Calculated properties

According to r²SCAN+rVV10, the reaction MoCl5 → MoCl4* + Cl* (dissociative adsorption) on pristine Ni(111) surface (0.83 nm² surface cell) has a Bader charge of the reacting Ni atom at the transition state of 0.13 e, a Bader charge of the reacting Mo atom at the transition state of 1.48 e and a Bader charge of the reacting Cl atom at the transition state of -0.53 e.
At the HSE06 level, Si on C's site near the interface of nitrided SiO2 on the polar faces of 4H-SiC (3.1 Å into the 4H-SiC from interface 2, the C face, (000-1), of 4H-SiC against nitrided SiO2, at a site bonded to 4 Si) (remark: one site in one model; this method missed its lab check; includes rebonding) shows a mass-weighted displacement ΔQ between the charge states (0/-2) of 10.1 amu^½ Å.
According to BEEF-vdW on rev-vdW-DF2 geometries, an ordered monolayer of the sulfonic acid C6H6O3S (R-SO3H → RSO3* + H*, R = phenyl, H* on a surface anion) on adsorbate-free AlN(10-10) (Γ = 2.59 molecules nm⁻², 2/cell) (remark: this kind of calculation missed its lab check; such changes were mostly too negative) has a change in work function on coating (the step in the vacuum level, with no band bending) of -0.88 eV.
At the G0W0@ωB97X-D3(BJ)//ωB97X-D3(BJ) level, gaseous Ge(GeH3)Cl3 (name: trichloro(germyl)germane) (remark: not checked against measurements) shows a binding energy of occupied level 9 (counted from the highest, with levels of like energy grouped) of 25.0 eV and a binding energy of occupied level 10 (counted from the highest, with levels of like energy grouped) of 26.1 eV.
According to r²SCAN on HSE06 geometries, iron in an interstitial position neighboring gold at a substitutional site in diamond cubic Si (charge 0, spin 3/2, about Cs symmetry, nucleus: Au with 4 Si at 2.33 to 2.47 Å and 1 Fe at 2.56 Å, part of the defect, 2.56 Å from the atom with the most spin) has a net spin on the atom (in its Voronoi cell) of 0.001 electrons.
According to CCSD(T)//ωB97X-D3(BJ), the gas-phase ion-pair formation e⁻ + GeMe(NMe2) → GeMe⁻ + NMe2⁺ (rearranged) + e⁻ (remark: not checked against measurements) has a thermochemical threshold energy at 0 K of 8.30 eV.
At the PBEsol ΔSCF on r²SCAN+rVV10 geometries level, a surface Ta atom (bonded to H and 5 N; 0.7 Å below the adsorbate-free surface's top heavy atom) beside intact adsorbed SiHMe3 on clean, distorted cubic TaN(100) surface (at a coverage of 0.65/nm²) (remark: its lab check passed, but had no case like this; the thin slab distorts; the surface is metastable, as it has a lower form; the slab is probably too thin, so it may be 0.4 eV off; at best metastable, as a reacted form is lower) shows a core-level Ta 4f7/2 binding-energy shift (relative to the substrate's own line) of -0.14 eV.
According to ωB97M-V/C-PCM//B3LYP-D4, aqueous-phase scission of the silicon–nitrogen bond in SiF₃-NHCH₃ (a molecular model for SiCN) by the HF₂⁻ ion (1 M etchant, 3 more waters treated explicitly, associative channel) (remark: this method missed its lab check) has a Gibbs energy of the fourth transition state relative to the separated reactants (Si-N breaks, 25 °C) of -52.0 kJ/mol and a Gibbs energy of the product complex relative to the separated reactants (25 °C) of -105.0 kJ/mol.
According to binary-encounter-Bethe (BEB) theory on Hartree-Fock orbitals with an ωB97M-V threshold, gaseous IrOF2 (name: difluorooxoiridium) (remark: not checked against measurements) has a total electron-impact ionization cross section at 12 eV of 0.0348 Å².
According to PBEsol on HSE06 geometries, fluorine in an interstitial position neighboring germanium on the gallium site in wurtzite GaN (charge +1, spin 1/2, about C1 symmetry, nucleus: Ga with 4 N at 1.89 to 1.95 Å, 1.89 Å from the atom with the most spin) (remark: this charge is never the stable one) has a quadrupole coupling eQVzz/h of ⁶⁹Ga of 17.8 MHz and a net spin on the atom (in its Voronoi cell) of 0.001 electrons.
At the r²SCAN level, an O atom (bonded to 3 In; 2.77 Å from the defect) at an O vacancy holding two H (charge 0; as two H on metals; the missing O was bonded to 2 In and 2 Zn; nearest metals Zn at 2.1 Å, In at 2.3 Å, In at 2.5 Å, In at 3.0 Å and Zn at 3.3 Å) in amorphous indium-zinc oxide (2:1 In:Zn) (remark: such values missed their lab check; a learned potential made the glass; includes a lasting rearrangement of the glass) shows a quadrupole coupling C_Q of ¹⁷O of 4.98 MHz and a field-gradient asymmetry η of 0.86.
At the DLPNO-CCSD(T)/CBS//B3LYP-D4 plus ωB97M-V/SMD solvation level, the wet-etch step in which aqueous OH⁻ cleaves Si(OH)₃-F at the Si-F bond (1 M etchant, 2 more waters treated explicitly, associative channel) (remark: this method missed its lab check; the change with temperature is unreliable) shows a log10 of the Eyring rate per bond in s⁻¹ (80 °C, 1 mol/L of etchant) of 4.6.
At the optB86b-vdW level, monolayer ZrSe2 on a polar monolayer of α-In2Se3-type Al2Se3 (1×1 on 1×1 cells, the polar layer strained to fit, the polar layer's dipole away from ZrSe2, which lies on its sixfold side) (remark: not checked against measurements) shows a valence band maximum relative to the vacuum above of -5.724 eV and a conduction band minimum relative to the vacuum above of -5.338 eV.
According to B3LYP-D4/C-PCM, acid hydrolysis of the Si–O bond in the SiO₂ cluster model Si(OH)F₂-OSiH₃ by aqueous H₃O⁺ (1 additional explicit water molecule(s), etchant 1 mol/L, associative pathway) (remark: this method missed its lab check; with so few waters the barrier may be far off) has a Gibbs energy rise at 25 °C (between the two points that set ωB97M-V's barrier) of 113.2 kJ/mol.
At the ωB97M-V/SMD//B3LYP-D4 level, the first transition state in the aqueous cleavage of the Si-H bond of SiH(SiH3)2-H (a cluster model of silicon) by HF (2 further explicit waters, etchant at 1 mol/L, associative path; at this point: Si-F forms and 2 H transfers) shows a Si-H Wiberg bond order (bond to the leaving group) of 0.91, an intrinsic atomic orbital charge on the central Si of 0.57 e, an intrinsic atomic orbital charge on the leaving H of -0.17 e and a Si-F Wiberg bond order (forming bond) of 0.34.
According to r²SCAN, a near-interface Si vacancy, HfO₂/SiO₂ on (110) Si (2.7 Å into the Si from interface 4, the lower (110) face of Si against SiO2, at a site bonded to 4 Si, Fermi level at the VBM of Si, against Si) (remark: one site in one model; a nearby site is lower; a lower state of another sort isn't counted; not converged with the cell's size; not checked against measurements) has a formation energy (charge +2) of 3.20 eV and a formation energy (charge +1) of 3.04 eV.
At the HSE06+D3(BJ)//r²SCAN+rVV10 level, a 2-atom Nb cluster on the bare MgO(100) surface (minimum-energy configuration found, non-reacted with the surface) (remark: the same calculation in r2SCAN+rVV10 missed its lab check) shows a binding energy per atom against isolated adatoms (positive if bound) of 1.51 eV, an energy to detach one atom as an isolated adatom of 3.02 eV and a binding energy per atom against free atoms (positive if bound) of 3.33 eV.
At the r²SCAN with semicore states level, an O atom (bonded to 2 Ga and 2 Zn at 1.88 to 2.30 Å) in amorphous gallium-zinc oxide (5:1 Ga:Zn) (quenched, defect-free, sample ID 5) (remark: such values missed their lab check; a learned potential made the glass) shows a quadrupole coupling C_Q of ¹⁷O of -3.18 MHz.
According to PBEsol, an Os adatom on Pt(111) (remark: the same calculation in r2SCAN+rVV10 missed its lab check on barriers) has a hopping diffusion barrier in the easiest direction of 0.387 eV.
At the r²SCAN level, Ti on Si's site next to interstitial F in 4H-SiC (P63mc) (in its lowest form at each charge) (remark: not checked against measurements) shows a lowest principal value of the elastic dipole (positive if it expands the crystal) (charge +1, Fermi level at the valence band top) of 19.0 eV, a middle principal value of the elastic dipole (positive if it expands the crystal) (charge +1, Fermi level at the valence band top) of 19.0 eV and a highest principal value of the elastic dipole (positive if it expands the crystal) (charge +1, Fermi level at the valence band top) of 27.2 eV.
At the G0W0@ωB97X-D3(BJ)//ωB97X-D3(BJ) level, gaseous Cu(NMe2) (name: (dimethylamido)copper) (remark: not checked against measurements) shows a binding energy of occupied level 7 (counted from the highest, with levels of like energy grouped) of 13.1 eV, a binding energy of occupied level 8 (counted from the highest, with levels of like energy grouped) of 14.3 eV, a binding energy of occupied level 9 (counted from the highest, with levels of like energy grouped) of 14.7 eV, a binding energy of occupied level 10 (counted from the highest, with levels of like energy grouped) of 15.1 eV, a binding energy of occupied level 11 (counted from the highest, with levels of like energy grouped) of 19.2 eV and a binding energy of occupied level 12 (counted from the highest, with levels of like energy grouped) of 22.1 eV.
According to ωB97M-V/SMD//B3LYP-D4, the fourth intermediate in the aqueous cleavage of the Ge-N bond of GeF3-NHGe(OH)3 (a cluster model of the oxidised surface of a nitride of Ge) by water (3 further explicit waters, in pure water, associative path; at this point: adduct) has a Ge-N Wiberg bond order (bond to the leaving group) of 0.44, an intrinsic atomic orbital charge on the central Ge of 1.80 e and an intrinsic atomic orbital charge on the leaving N of -0.89 e.
According to optB88-vdW//rev-vdW-DF2, Ir(cyclo[C(CH2)CHCHCHCH])(cod) adsorbed on Ir(100) (cod: 1,5-cyclooctadiene) (remark: the same calculation in rev-vdW-DF2 missed its lab check; an adsorbate's ring lies on the surface, and has nearly left its metal) has a formation energy (against Ir(s), CH4(g) and H2(g)) of 10.38 eV.
At the CCSD(T)//ωB97X-D3(BJ) level, the gas-phase reaction Ta(CH=CH2)F₄ → TaF₄ + C₂H₃ (remark: not checked against measurements) shows a bond dissociation energy at 0 K of 3.39 eV.
At the rev-vdW-DF2 with HSE06 band edges level, indium on the lead site in rock-salt PbSe (Fm-3m) (Δμi = 0 for all elements, relative to the elemental phases) (remark: not checked against measurements) shows a formation energy with Fermi level in mid gap of 0.38 eV and a most stable charge with Fermi level in mid gap of 1 e.
According to B2GP-PLYP-D3(BJ)//ωB97X-D3(BJ), gaseous SbCl2(OSiMe3) (name: dichloro(trimethylsiloxo)antimony) (remark: not checked against measurements) has a vertical ionization energy of 10.19 eV, an adiabatic ionization energy of 9.17 eV, an adiabatic electron affinity of 1.55 eV and an anion vertical detachment energy of 3.18 eV.
At the rev-vdW-DF2 level, the band of the N-H stretch of hydrogen-bonded NH2 bonded to Hf and Si (one mode per cell) at the reacting site after the step N-H* + HfCl4 → N-HfCl3* + HCl on NH₂/NH-terminated β-Si₃N₄(10-10) (4.5 NH₂ nm⁻², 4.5 NH nm⁻²) (cell area 1.3 nm²) (remark: the product may have lower forms) shows a mean length of the stretching bonds of 1.052 Å.
At the r²SCAN level, Ru substitution for Ni at the (011) TB in MnP-type NiSi (solute on the Ni site 2.7 Å away from the interface plane, boundary area of 0.66 nm² per solute atom) (remark: not checked against measurements) shows a segregation energy from a substitutional site in bulk NiSi (negative if bound) of -0.07 eV.
According to HISS, hydrogen in an interstitial position neighboring nitrogen on the oxygen site in bixbyite In₂O₃ (μ_tot(q = +1) = 1 μB, μ_tot(q = 0) = 0 μB, q = +1 in a metastable atomic configuration) (remark: one charge is never the lowest (negative U); such barriers missed their lab check, and real ones can be far lower) has a classical capture barrier from the configuration-coordinate curves (electron capture at charge +1) of 0.21 eV and a Marcus capture barrier (electron capture at charge +1) of 0.33 eV.
According to HSE06, silicon on the zirconium site neighboring hafnium on the zirconium site in monoclinic ZrO₂ (P2₁/c) (charge -1, spin 1/2, about C1 symmetry, nucleus: Zr with 7 O at 2.03 to 2.31 Å, 2.93 Å from the atom with the most spin) (remark: the isotropic part is numerically unsure by about 3 MHz; the isotropic part lacks core polarization) has a principal ⁹¹Zr hyperfine value (smallest in size) of -4.48 MHz, a principal ⁹¹Zr hyperfine value (middle in size) of -4.94 MHz and a principal ⁹¹Zr hyperfine value (largest in size) of -6.60 MHz.
According to PBE0-D4//rev-vdW-DF2, solid V(S2CNEt2)3 (molecular crystal, space group P21/c, 4 formula units per primitive cell) (remark: the same calculation in rev-vdW-DF2 missed its lab check on differences between like compounds) has a static sublimation energy (no vibrations) of 181.7 kJ/mol, a sublimation enthalpy at 298 K (estimated as the static energy minus 2RT) of 176.8 kJ/mol and a D4 dispersion part of the static sublimation energy of 185.5 kJ/mol.
According to r²SCAN, an O atom (bonded to 2 Ga and 1 Zn; 3.46 Å from the defect) at interstitial H (charge -1; as a hydroxyl; nearest metals Zn at 2.4 Å, Zn at 2.5 Å, Ga at 2.6 Å, Zn at 2.7 Å and Ga at 2.9 Å) in amorphous gallium-zinc oxide (1:1 Ga:Zn) (remark: not checked against measurements; a learned potential made the glass; metals trap two of the electrons; without the cell's charged background, about 0.2 eV higher per unit of positive charge; with the core hole its sign may differ) has an initial-state O 1s binding-energy shift (relative to its element's mean in the defect-free film) of 0.64 eV and an initial-state O 1s binding-energy shift (relative to the same atom without the defect) of 0.16 eV.